Relaxed structures from a DFT study of Cr on Al's site at the threading screw (c-type) dislocation in AlN (P63mc)

They can include metastable forms and reference structures, such as a clean host or a free molecule. Learned potentials proposed many of the starting structures, and made any amorphous part.

The defect in the dipole's cell (Al335CrN336, charge -1, net moment 4 μB), relaxed in r2SCAN:
672
Lattice="17.0646 -18.8737 2.4891 20.2065 18.8737 -2.4891 0 0 9.9566" pbc="T T T"
N 26.646 11.68 -1.417
N 17.38 11.676 -1.337
N 15.848 14.341 -1.335
N 20.462 11.693 -1.209
N 23.556 11.692 -1.236
N 18.917 14.408 -1.113
N 22.011 14.403 -1.056
Al 14.232 9.897 -1.024
Al 26.673 9.875 -0.871
Al 15.801 7.227 -0.821
Al 17.352 9.89 -0.768
Al 15.797 12.556 -0.836
N 20.463 17.113 -0.813
Al 25.121 7.183 -0.74
Al 20.454 9.89 -0.654
Al 23.563 9.886 -0.689
Al 25.12 12.577 -0.676
Al 18.901 7.194 -0.643
Al 22.01 7.191 -0.616
Al 18.899 12.591 -0.632
Al 22.009 12.585 -0.578
Al 17.348 4.508 -0.55
Al 20.455 4.5 -0.457
Al 23.575 4.494 -0.508
Al 17.34 15.289 -0.541
Al 20.453 15.282 -0.403
Al 18.904 1.812 -0.221
Al 22.018 1.81 -0.209
N 31.166 1.87 -0.068
N 4.912 4.508 -0.111
Al 23.515 -0.875 0.137
Al 1.795 0.887 0.077
Al 4.894 0.885 0.085
Al 35.944 0.884 0.112
N 7.978 4.616 0.096
Al 14.119 -0.92 0.205
Al 7.938 0.93 0.249
Al 32.729 0.917 0.216
N 9.332 2.077 0.173
N 32.824 4.516 0.191
Al 26.562 -0.905 0.307
N 9.597 7.206 0.404
Al 15.769 -3.578 0.5
Al 25.09 -3.583 0.541
Al 6.451 3.598 0.479
N 11.155 9.888 0.547
N 11.068 -4.502 0.603
N 11.157 4.505 0.591
N 29.799 -4.49 0.666
Al 11.061 1.502 0.674
N 29.701 4.494 0.677
Al 12.667 -3.528 0.827
Cr 29.68 -1.38 0.765
Al 7.977 6.351 0.809
N 12.709 7.204 0.762
Al 26.606 -6.34 0.901
Al 31.305 3.515 0.877
Al 9.446 3.774 0.883
N 28.188 7.188 0.883
N 14.261 9.897 0.878
Al 28.095 -3.724 0.956
N 12.871 1.963 1.043
N 26.635 9.875 1.028
N 7.98 -4.488 1.056
N 31.593 -1.893 1.118
N 26.625 4.474 1.136
N 14.28 4.555 1.102
N 15.817 7.211 1.08
N 17.365 9.899 1.131
N 15.814 12.595 1.059
Al 11.132 -6.287 1.18
N 9.562 -1.739 1.222
Al 11.118 6.307 1.169
N 25.086 7.183 1.157
N 20.453 9.896 1.246
N 23.545 9.894 1.211
N 25.094 12.595 1.226
Al 9.574 -8.995 1.32
Al 29.746 -6.28 1.265
N 4.904 -4.477 1.344
Al 29.779 6.268 1.278
N 18.902 7.184 1.257
N 21.996 7.185 1.286
Al 12.674 9.002 1.319
N 18.91 12.609 1.268
N 22.002 12.602 1.322
N 28.201 1.706 1.359
N 17.345 4.475 1.35
N 20.442 4.475 1.445
N 23.542 4.476 1.395
N 17.36 15.319 1.352
Al 9.566 -3.62 1.512
N 6.431 -1.775 1.526
Al 28.223 8.975 1.468
Al 14.226 11.693 1.468
N 20.456 15.307 1.496
Al 8.018 -6.303 1.552
Al 31.333 -3.622 1.62
N 34.44 -1.731 1.599
N 15.767 1.75 1.587
N 25.064 1.773 1.588
Al 28.211 3.593 1.604
Al 12.703 3.684 1.562
Al 14.236 6.348 1.578
Al 26.665 6.286 1.644
Al 15.788 9.011 1.621
N 3.354 -1.768 1.661
N 18.878 1.771 1.68
N 21.984 1.772 1.694
Al 25.107 8.979 1.721
Al 26.654 11.648 1.666
Al 17.341 11.693 1.741
Al 15.773 14.39 1.715
Al 17.335 6.3 1.817
Al 18.894 8.992 1.8
Al 22.002 8.99 1.837
Al 23.555 11.682 1.841
Al 6.469 -3.61 1.914
Al 15.772 3.61 1.921
Al 20.446 6.294 1.919
Al 23.555 6.292 1.869
Al 20.446 11.69 1.866
N 17.301 -0.928 2
N 20.424 -0.921 1.995
N 23.535 -0.925 2.043
N 1.797 0.929 1.978
N 4.9 0.932 1.99
N 35.948 0.943 2.009
Al 25.11 3.605 1.979
Al 18.883 14.391 1.961
Al 22 14.381 2.02
Al 3.358 -3.599 2.07
N 14.094 -0.974 2.125
N 7.944 0.941 2.114
N 32.739 1.013 2.137
Al 18.884 3.603 2.084
Al 21.997 3.601 2.101
Al 7.883 -0.885 2.223
N 26.623 -0.938 2.197
Al 32.823 -0.907 2.224
Al 10.673 -0.72 2.201
Al 14.135 0.949 2.193
N 18.866 -14.374 2.323
N 18.871 -3.608 2.268
N 21.985 -3.609 2.291
Al 4.893 -0.91 2.331
Al 29.299 0.557 2.298
Al 17.316 0.913 2.345
Al 26.531 0.89 2.292
Al 20.44 17.073 2.262
N 15.741 -14.372 2.409
N 20.428 -6.292 2.447
N 15.752 -3.616 2.395
N 25.099 -3.617 2.447
Al 1.801 -0.906 2.365
Al 35.967 -0.899 2.356
Al 20.432 0.912 2.382
Al 23.53 0.914 2.382
N 10.969 0.997 2.432
N 6.471 3.622 2.385
N 17.313 -11.686 2.509
N 20.424 -11.678 2.483
N 18.872 -8.987 2.521
N 17.318 -6.297 2.496
N 23.543 -6.3 2.547
N 23.52 -11.647 2.606
N 15.765 -8.999 2.631
N 21.979 -8.976 2.557
N 14.199 -11.673 2.685
N 25.096 -9 2.74
N 14.208 -6.337 2.693
N 12.638 -3.68 2.733
Al 15.742 -1.766 2.735
Al 18.871 -1.778 2.675
Al 21.983 -1.779 2.699
Al 3.349 1.784 2.667
N 9.551 3.697 2.743
N 8.023 6.327 2.709
Al 20.417 -15.294 2.849
N 26.643 -6.337 2.799
N 28.181 -3.72 2.83
Al 25.088 -1.779 2.829
N 29.765 -1.126 2.792
Al 6.432 1.787 2.772
Al 34.382 1.781 2.754
N 31.277 3.691 2.781
Al 17.31 -15.294 2.861
N 12.641 -8.991 2.884
Al 20.43 -4.474 2.923
Al 14.2 -15.298 3.018
Al 18.873 -12.597 3.028
N 11.073 -11.679 2.99
Al 17.329 -4.477 2.973
Al 23.534 -4.478 3.014
Al 9.491 1.852 3.046
Al 4.904 4.486 2.964
Al 15.77 -12.598 3.125
Al 21.967 -12.586 3.079
Al 17.332 -9.899 3.143
Al 20.425 -9.886 3.109
Al 18.881 -7.182 3.075
Al 21.976 -7.174 3.106
N 11.084 -6.302 3.081
N 11.159 6.28 3.07
Al 23.512 -9.87 3.227
N 9.534 -8.99 3.218
Al 15.791 -7.204 3.196
N 29.781 -6.291 3.167
Al 14.243 -4.538 3.18
Al 28.177 -1.9 3.21
Al 7.975 4.525 3.228
Al 32.883 4.532 3.234
N 29.734 6.303 3.18
N 12.711 8.975 3.22
Al 14.229 -9.892 3.322
Al 25.068 -7.2 3.288
Al 26.6 -4.53 3.3
Al 12.728 -1.957 3.32
Al 31.343 1.955 3.339
Al 12.667 -12.589 3.367
N 9.425 -3.725 3.382
N 28.192 8.989 3.369
N 14.267 11.677 3.367
Al 26.633 -9.875 3.478
Al 12.679 -7.204 3.478
N 7.958 -6.331 3.453
N 31.321 -3.558 3.513
N 12.671 3.526 3.46
N 28.065 3.733 3.466
N 14.25 6.275 3.473
N 26.607 6.331 3.546
Al 9.565 7.197 3.475
N 15.811 8.98 3.519
Al 11.121 -9.901 3.621
Al 28.188 -7.185 3.587
N 25.082 8.995 3.622
Al 11.125 9.894 3.628
N 17.371 11.682 3.637
N 26.637 11.67 3.567
N 15.843 14.383 3.598
Al 11.102 -4.514 3.668
Al 11.074 4.501 3.688
Al 29.744 4.508 3.746
N 17.349 6.272 3.716
N 18.907 8.978 3.699
N 21.998 8.986 3.738
N 23.55 11.699 3.742
Al 9.567 -7.212 3.838
Al 29.722 -4.503 3.762
N 6.43 -3.576 3.824
N 10.964 -1.374 3.8
N 29.594 1.37 3.836
N 15.787 3.566 3.812
N 20.445 6.276 3.818
N 23.534 6.282 3.772
N 20.459 11.693 3.768
N 25.068 3.583 3.888
Al 12.664 7.196 3.852
N 18.914 14.401 3.864
N 22.012 14.406 3.922
N 3.343 -3.571 3.97
N 18.885 3.576 3.982
N 21.98 3.576 4.001
Al 28.217 7.198 3.953
Al 14.228 9.892 3.957
N 7.905 -0.868 4.07
N 32.81 -0.835 4.125
N 14.127 0.868 4.109
N 26.529 0.874 4.141
Al 26.663 9.874 4.111
Al 15.792 12.583 4.123
Al 7.967 -4.596 4.172
Al 9.287 -2.056 4.205
Al 31.101 -1.739 4.191
N 4.882 -0.876 4.231
N 35.961 -0.867 4.249
N 17.309 0.879 4.238
Al 14.199 4.493 4.155
Al 15.777 7.197 4.156
Al 25.093 7.216 4.241
Al 17.341 9.888 4.207
N 20.469 17.109 4.163
N 1.797 -0.876 4.264
N 20.423 0.884 4.28
N 23.511 0.883 4.281
Al 12.466 1.772 4.269
Al 27.929 2.046 4.262
Al 26.611 4.589 4.255
Al 18.886 7.192 4.332
Al 20.447 9.891 4.324
Al 23.553 9.897 4.29
Al 18.896 12.586 4.346
Al 25.118 12.582 4.303
Al 4.9 -4.503 4.422
Al 17.315 4.498 4.426
Al 21.995 7.196 4.364
Al 22.006 12.588 4.4
Al 17.342 15.273 4.442
Al 20.434 4.5 4.521
Al 23.54 4.504 4.472
N 15.806 -1.822 4.631
N 18.892 -1.808 4.574
N 21.999 -1.809 4.598
Al 34.354 -1.79 4.632
N 3.382 1.811 4.567
Al 15.71 1.806 4.606
N 34.459 1.84 4.646
Al 20.455 15.279 4.574
N 20.425 -15.26 4.749
Al 3.345 -1.806 4.746
Al 6.431 -1.809 4.662
N 25.122 -1.814 4.729
N 6.518 1.81 4.673
Al 25.065 1.812 4.727
N 17.312 -15.255 4.761
N 20.441 -4.496 4.824
Al 18.863 1.81 4.75
Al 21.976 1.811 4.778
N 14.193 -15.241 4.913
N 18.877 -12.575 4.928
N 17.332 -4.504 4.873
N 23.56 -4.501 4.918
N 9.7 1.857 4.903
N 4.939 4.499 4.867
N 15.761 -12.57 5.025
N 21.984 -12.57 4.98
N 17.329 -9.893 5.043
N 20.435 -9.882 5.01
N 18.884 -7.192 4.976
N 21.993 -7.186 5.007
N 23.539 -9.877 5.127
N 15.789 -7.225 5.094
N 14.268 -4.613 5.076
N 28.249 -1.89 5.068
Al 17.349 -0.88 5.072
Al 20.444 -0.881 5.072
Al 23.552 -0.88 5.118
Al 1.819 0.887 5.056
Al 4.933 0.882 5.074
Al 35.994 0.89 5.08
N 8.058 4.515 5.118
N 32.911 4.622 5.129
Al 17.306 -17.087 5.163
N 14.211 -9.875 5.221
N 25.102 -7.21 5.185
N 26.663 -4.541 5.189
N 12.914 -2.072 5.153
Al 14.307 -0.924 5.231
Al 8.128 0.924 5.179
Al 32.956 0.929 5.237
N 31.562 2.085 5.166
N 12.65 -12.535 5.259
Al 18.891 -3.576 5.348
Al 26.711 -0.924 5.272
Al 18.87 -14.394 5.401
N 26.667 -9.889 5.378
N 12.65 -7.204 5.38
Al 21.995 -3.576 5.369
N 9.611 7.195 5.373
Al 15.766 -14.393 5.488
N 11.091 -9.887 5.522
N 28.234 -7.204 5.488
Al 20.436 -6.274 5.525
Al 15.794 -3.594 5.461
Al 25.1 -3.58 5.538
Al 6.477 3.581 5.473
N 11.158 9.884 5.527
Al 17.33 -11.696 5.587
Al 20.425 -11.687 5.561
Al 18.883 -8.984 5.598
Al 21.976 -8.974 5.638
Al 17.342 -6.285 5.57
Al 23.538 -6.277 5.628
N 11.09 -4.502 5.568
N 11.179 4.502 5.582
N 29.732 4.509 5.642
Al 23.512 -11.67 5.694
Al 15.796 -9.003 5.711
N 9.539 -7.2 5.739
N 29.807 -4.511 5.654
Al 11.184 -1.497 5.652
Al 29.842 1.477 5.676
N 12.706 7.192 5.749
Al 14.232 -11.676 5.757
Al 25.079 -8.988 5.82
Al 14.269 -6.348 5.786
Al 9.58 3.53 5.805
Al 8.018 6.296 5.78
Al 26.635 -6.301 5.873
Al 12.8 -3.77 5.862
Al 28.187 -3.569 5.891
Al 31.444 3.762 5.907
N 28.188 7.207 5.854
N 14.263 9.885 5.856
Al 12.678 -8.997 5.962
N 9.376 -1.96 6.018
N 14.268 4.488 6.038
N 26.646 9.9 6.011
N 15.85 12.548 6.024
Al 11.123 -11.683 6.075
Al 11.13 -6.303 6.145
N 7.967 -4.551 6.076
N 28.026 1.953 6.076
N 15.811 7.191 6.052
N 25.082 7.209 6.142
N 17.371 9.878 6.106
N 31.34 -1.745 6.164
N 12.685 1.741 6.206
N 26.614 4.55 6.16
Al 11.115 6.288 6.16
Al 29.779 6.294 6.248
N 18.904 7.179 6.234
N 20.457 9.893 6.225
N 23.547 9.904 6.191
N 18.921 12.599 6.248
N 25.106 12.607 6.202
Al 9.574 -8.995 6.295
Al 29.741 -6.278 6.263
N 4.903 -4.47 6.322
N 17.345 4.479 6.329
N 21.997 7.186 6.265
Al 12.676 8.993 6.298
N 22.01 12.605 6.301
N 20.446 4.475 6.423
N 23.543 4.476 6.372
Al 28.23 8.991 6.447
Al 14.238 11.683 6.437
N 17.39 15.304 6.35
Al 9.544 -3.68 6.538
Al 31.317 -3.601 6.525
N 34.451 -1.771 6.534
N 15.817 1.778 6.511
Al 12.682 3.623 6.494
Al 14.231 6.305 6.532
N 20.475 15.306 6.473
Al 8.012 -6.342 6.554
N 3.369 -1.765 6.647
N 6.479 -1.746 6.558
N 25.114 1.756 6.622
Al 28.195 3.66 6.614
Al 26.662 6.335 6.649
Al 15.788 8.995 6.594
Al 26.677 11.684 6.644
N 18.895 1.774 6.652
N 21.999 1.772 6.679
Al 25.111 9.001 6.704
Al 17.361 11.663 6.719
Al 15.843 14.301 6.718
Al 17.337 6.299 6.795
Al 23.559 6.296 6.848
Al 18.901 8.983 6.778
Al 22.007 8.991 6.815
Al 20.457 11.686 6.846
Al 23.566 11.691 6.82
Al 6.475 -3.604 6.894
Al 15.779 3.614 6.898
Al 20.449 6.293 6.897
Al 18.912 14.381 6.944
N 17.344 -0.927 6.978
N 20.444 -0.92 6.973
N 23.555 -0.926 7.013
N 1.824 0.928 6.956
N 4.945 0.933 6.969
N 35.995 0.937 6.984
Al 25.117 3.607 6.959
Al 22.018 14.383 6.999
N 17.336 -17.055 7.061
Al 3.362 -3.596 7.052
N 14.301 -0.938 7.097
Al 30.128 -0.814 7.114
N 32.96 0.946 7.099
N 8.152 0.978 7.099
Al 18.891 3.605 7.058
Al 22.003 3.602 7.084
N 18.885 -3.609 7.249
Al 8.11 -0.944 7.167
N 26.725 -0.949 7.18
Al 32.956 -0.89 7.199
Al 11.577 0.719 7.184
Al 14.366 0.889 7.207
Al 26.76 0.957 7.246
Al 20.468 17.074 7.242
N 18.883 -14.373 7.302
N 21.996 -3.61 7.27
Al 1.813 -0.906 7.343
Al 4.929 -0.907 7.314
Al 35.98 -0.905 7.325
Al 17.355 0.915 7.319
N 15.771 -14.359 7.388
N 20.436 -6.295 7.425
N 15.775 -3.618 7.368
N 25.111 -3.615 7.435
N 11.274 -0.997 7.413
Al 20.45 0.913 7.36
Al 23.567 0.912 7.359
N 29.96 0.919 7.395
N 6.493 3.619 7.369
N 17.326 -11.68 7.487
N 20.437 -11.682 7.462
N 18.88 -8.988 7.499
N 21.989 -8.986 7.538
N 17.328 -6.299 7.472
N 23.549 -6.3 7.528
N 23.546 -11.678 7.59
N 15.776 -8.988 7.611
Al 3.375 1.783 7.642
N 14.224 -11.639 7.657
N 25.101 -9.007 7.716
N 14.224 -6.323 7.687
N 12.695 -3.695 7.722
Al 18.895 -1.778 7.657
Al 21.999 -1.778 7.675
Al 6.504 1.769 7.707
N 9.609 3.682 7.71
N 8.036 6.337 7.672
Al 17.33 -15.292 7.841
Al 20.435 -15.295 7.827
N 26.652 -6.35 7.765
N 28.207 -3.72 7.776
Al 15.813 -1.783 7.756
Al 25.115 -1.76 7.778
Al 34.452 1.782 7.773
N 31.339 3.683 7.762
N 12.647 -8.979 7.863
Al 17.342 -4.482 7.948
Al 20.44 -4.477 7.902
Al 4.916 4.479 7.946
Al 14.231 -15.278 7.983
Al 18.882 -12.596 8.007
N 11.088 -11.661 7.978
N 11.089 -6.276 8.047
Al 23.542 -4.476 7.998
Al 12.755 -1.849 8.027
Al 31.391 1.816 8.03
Al 15.782 -12.586 8.1
Al 21.98 -12.596 8.061
Al 17.338 -9.894 8.123
Al 20.432 -9.889 8.088
Al 18.888 -7.184 8.054
Al 21.983 -7.179 8.084
N 11.163 6.301 8.061
N 29.74 6.269 8.148
Al 23.524 -9.889 8.204
N 9.539 -8.969 8.196
Al 15.802 -7.198 8.183
N 29.786 -6.294 8.163
Al 14.272 -4.521 8.207
Al 26.62 -4.546 8.247
Al 8.003 4.538 8.156
N 12.714 8.987 8.197
Al 14.24 -9.871 8.303
Al 25.074 -7.206 8.26
Al 28.115 -1.979 8.339
Al 9.52 1.96 8.297
Al 32.909 4.508 8.256
N 28.197 8.974 8.347
N 14.272 11.678 8.337
Al 12.709 -12.53 8.356
N 7.998 -6.271 8.449
N 31.465 -3.713 8.408
N 9.577 -3.523 8.436
N 12.823 3.726 8.364
N 14.291 6.331 8.433
Al 26.637 -9.886 8.454
Al 12.683 -7.191 8.452
N 28.225 3.493 8.517
N 26.652 6.268 8.543
Al 9.567 7.201 8.458
N 15.823 8.997 8.495
Al 11.125 -9.883 8.602
Al 28.192 -7.187 8.571
Al 11.146 4.516 8.648
N 25.098 8.978 8.602
Al 11.125 9.892 8.604
Al 11.173 -4.497 8.665
Al 29.777 -4.476 8.718
N 29.868 -1.473 8.719
Al 29.82 4.47 8.738
N 17.363 6.281 8.698
N 23.55 6.272 8.747
N 18.916 8.978 8.679
N 22.005 8.982 8.716
Al 9.585 -7.19 8.829
N 6.462 -3.561 8.785
N 11.284 1.375 8.781
N 15.819 3.579 8.808
N 25.102 3.569 8.849
N 20.457 6.275 8.797
Al 12.681 7.211 8.818
Al 28.237 7.178 8.943
N 3.363 -3.57 8.95
N 18.908 3.576 8.958
N 22.004 3.577 8.982
Al 8.048 -4.488 9.13
N 8.119 -0.864 9.082
N 32.957 -0.857 9.051
N 14.344 0.871 9.054
Al 31.546 -2.02 9.239
Al 9.78 -1.767 9.241
N 1.821 -0.876 9.241
N 4.938 -0.874 9.207
N 35.998 -0.869 9.222
N 17.367 0.881 9.219
N 26.757 0.887 9.165
Al 12.96 2.058 9.188
Al 26.703 4.469 9.208
Al 14.28 4.599 9.154
N 20.456 0.884 9.259
N 23.57 0.883 9.252
Al 4.931 -4.491 9.398
Al 28.44 1.728 9.384
N 3.35 1.813 9.541
Al 6.536 -1.801 9.578
N 18.864 -1.806 9.558
N 21.973 -1.807 9.574
N 6.439 1.826 9.603
Al 15.817 1.813 9.647
Al 25.174 1.806 9.639
N 17.326 -15.256 9.742
N 20.438 -15.26 9.726
Al 3.38 -1.803 9.716
N 15.729 -1.806 9.658
N 25.045 -1.812 9.673
Al 34.431 -1.792 9.657
N 34.36 1.81 9.676
N 20.429 -4.495 9.803
N 14.216 -15.249 9.888
N 18.879 -12.574 9.907
N 17.308 -4.496 9.852
N 23.544 -4.505 9.897
N 12.549 -1.855 9.885
N 15.766 -12.566 10.001
N 21.988 -12.576 9.96
N 17.322 -9.884 10.023
N 20.431 -9.882 9.989
N 18.874 -7.188 9.955
N 21.985 -7.188 9.984
Al 17.331 -17.089 10.145
N 23.534 -9.883 10.101
N 15.764 -7.196 10.08
N 26.612 -4.616 10.142
N 14.189 -4.514 10.098
N 27.884 -2.078 10.141
Al 17.312 -0.877 10.062
Al 20.425 -0.88 10.051
N 14.207 -9.872 10.202
N 25.084 -7.231 10.159
N 12.663 -12.55 10.255
N 12.636 -7.196 10.35
Al 18.876 -3.575 10.326
Al 21.983 -3.575 10.347
Al 18.879 -14.393 10.379
N 26.665 -9.888 10.356
Al 15.777 -14.389 10.463
Al 20.427 -11.687 10.539
N 11.09 -9.89 10.5
N 28.226 -7.205 10.473
Al 20.429 -6.273 10.503
Al 17.331 -11.691 10.565
Al 18.879 -8.981 10.577
Al 21.974 -8.975 10.614
Al 17.33 -6.276 10.553
Al 23.53 -6.28 10.602
Al 14.238 -11.676 10.744
Al 23.516 -11.673 10.663
Al 15.785 -8.986 10.691
N 9.542 -7.195 10.726
Al 25.07 -8.999 10.797
Al 14.228 -6.295 10.758
Al 12.675 -8.989 10.941
Al 11.124 -11.693 11.049
N 17.299 -17.061 12.046
